Simulation summary

crystal; symmetry; functional; remark; result; lab value
As3Mg2PSn2; C2; r2SCAN+rVV10; -; "volumetric mass density 4.21 g/cm³; E_hull (compound itself excluded from the hull) 2 meV per atom; E_coh per atom 3.31 eV per atom"; -
BaGa4Se7; Pc; G0W0 with the Wannier-Mott model (from r2SCAN); with the binding by the Wannier-Mott model; "calculated optical gap E_opt from G_0W_0 plus the Bethe-Salpeter equation 2.98 eV; energy of the lowest-lying direct excitonic state at the G₀W₀+BSE level 2.98 eV"; band gap = 2.64 eV